At the DFT (HSE06) level, hübnerite (MnWO4) (start: HSE06) shows a band gap of the HSE06 run from which G0W0 starts of 3.34 eV.